(0001) Ru5Ni2 surface (space group R-3m, no. 166), 14.8-Å-thick slab; DFT-r2SCAN; mean distance to the nearest neighbour 2.555 Å; distance between the film's outermost nuclei 12.53 Å; shortest distance between two atoms 2.507 Å
Ga7NP2As4 (space group P1, no. 1), Sn-for-As substitution (Sn_As) (site 4 of 4), substitution level 1/8; DFT-r2SCAN (remark: doubtful: the cells may differ in a second way, such as a distortion that only some of them made, so their differences needn't come from the stated change); lattice constant a 3.909 Å; lattice constant b 6.719 Å; lattice constant c 11.62 Å; mean distance from the doped site to its 4 nearest neighbours 2.589 Å; change in volume per atom 3.401 %